Crystal	Case	Functional	Remark	Result
a-GaZnO (Ga:Zn = 1:5)	O atom (neighbours Ga at 1.93 Å (which has 4 O), Zn at 1.99 Å (4 O), Zn at 2.06 Å (5 O), Zn at 2.16 Å (4 O)), pristine, quenched model 6, 1 eV broadening, energies calibrated against the measured ZnO peak	r2SCAN with half a core hole	not checked against measurements; a learned potential made the glass	O K-edge XAS cross section at the maximum of the sole peak 1.77 Mb
a-InGaO (In:Ga = 2:1)	O atom (neighbours Ga at 1.86 Å (which has 4 O), In at 2.16 Å (6 O), In at 2.16 Å (6 O)), sample from quench run 1, no defects, structurally rearranged to lower energy, line broadening of 1 eV, absolute energy scale set by the measured peak of ZnO	LAK with a full core hole on r2SCAN geometries	not checked against measurements; a learned potential made the glass	O K-edge absorption intensity at the top of peak 1 of 5 (as a cross section) 1.04 Mb; σ_peak (O K-edge, 2nd of 5 peaks) 0.78 Mb; O K-edge NEXAFS cross section at the 3rd of 5 maxima 0.48 Mb; oxygen K-edge X-ray absorption cross section at peak 4 of 5 0.52 Mb; oxygen K-edge X-ray absorption cross section at peak 5 of 5 0.50 Mb
InGaZnO4 in a low-density amorphous state at 5.24 g/cm³	O atom (neighbours Ga at 1.88 Å (which has 4 O), Zn at 2.01 Å (4 O), Zn at 2.02 Å (4 O), Zn at 2.14 Å (4 O)), pristine, quenched model 8, 1 eV broadening, energies calibrated against the measured ZnO peak	r2SCAN with half a core hole	not checked against measurements; a learned potential made the glass	O K-edge absorption intensity at the top of peak 1 of 2 (as a cross section) 1.54 Mb; σ_peak (O K-edge, 2nd of 2 peaks) 0.51 Mb